MnCoNi$_{2}$ in #47, under uniaxial strain of +1% in the [001] direction by DFT-r2SCAN => DOS within ~0.4 eV of E$_{F}$ 0.864 states/eV per atom, maximum site-projected spin moment 3.387 μ_B
WMoTe$_{4}$ in #11, +2.4% (001) biaxial strain by rVV10 => DOS within ~0.4 eV of E$_{F}$ 0.378 states/eV per atom, average in-plane stress (tensile positive) 2.904 GPa
TaMoSe$_{4}$ in #164, +0.75% (0001) biaxial strain by DFT-PBE (remark: doubtful) => DOS within ~0.4 eV of E$_{F}$ 0.348 states/eV per atom
MnCoSn2 in P2/m by DFT-PBE => DOS within ~0.4 eV of E$_{F}$ 0.704 states/eV per atom, spin polarisation of the electronic states near the Fermi level -34.14 %, maximum site-projected spin moment 2.616 μ_B
HfWS$_{2}$Se$_{2}$ in #156, at a pressure of 2 GPa by PBE+D3(BJ) => DOS within ~0.4 eV of E$_{F}$ 0.198 states/eV per atom
BiNbSb$_{2}$O$_{10}$ in #6 by DFT-PBEsol (remark: doubtful) => DOS within ~0.4 eV of E$_{F}$ 0.114 states/eV per atom
W$_{3}$MoTe$_{8}$ in #6 by DFT-r2SCAN => DOS within ~0.4 eV of E$_{F}$ 0.270 states/eV per atom
NbVN$_{2}$ in #174 by revPBE => DOS within ~0.4 eV of E$_{F}$ 0.171 states/eV per atom
RuCo4Si10 in Immm, +1.5% biaxial strain in the (001) plane by DFT-r2SCAN => DOS within ~0.4 eV of E$_{F}$ 0.390 states/eV per atom
WMoAl$_{10}$ in #149, +2% (0001) biaxial strain, out-of-plane dimension fixed by DFT-PBE => DOS within ~0.4 eV of E$_{F}$ 0.199 states/eV per atom, total energy per atom referenced to zero strain 10.53 meV atom⁻¹, average in-plane stress (tensile positive) 5.332 GPa
Sn$_{4}$S$_{7}$Te in #156, +3% (0001) biaxial strain, out-of-plane dimension fixed by r²SCAN+D3(BJ) => DOS within ~0.4 eV of E$_{F}$ 0.117 states/eV per atom, total energy per atom referenced to zero strain 19.23 meV atom⁻¹, average in-plane stress (tensile positive) 4.059 GPa
Ni$_{5}$Ge$_{3}$ in #15, at a pressure of 10 GPa by DFT-PBEsol => DOS within ~0.4 eV of E$_{F}$ 0.503 states/eV per atom
Hf$_{2}$S$_{2}$SeTe in #8 by revTPSS => DOS within ~0.4 eV of E$_{F}$ 0.173 states/eV per atom
PbSi3C2Ge2 in Pm, -1% uniaxial strain along [001] by DFT-PBEsol => DOS within ~0.4 eV of E$_{F}$ 0.209 states/eV per atom
TaSnS$_{2}$Te$_{2}$ in #44 by DFT-PBEsol => DOS within ~0.4 eV of E$_{F}$ 0.447 states/eV per atom
HfTi2NbSi8 in Amm2, +3% biaxial strain in the (001) plane by DFT (LDA) => DOS within ~0.4 eV of E$_{F}$ 0.363 states/eV per atom